Compound  System  Theory  Shortest distance from the molecule's O to the surface's Mo [Å]  Smallest adsorbate–substrate Mo–Mo separation [Å]  Height of the precursor Mo atom above the topmost heavy atom of the undisturbed layer [Å]  net Bader charge on the adsorbed molecule [e]
bare Mo(110)  MoO2Cl2 adsorbed on a full inhibitor layer of (diethylamino)trimethylsilane (bound by SiMe3(NEt2) → C4H10N* + SiC3H9*; 1.3 per nm²), less one molecule per cell,, 1.54 nm² cell  r²SCAN+rVV10  2.10  2.69  -1.2  -1.91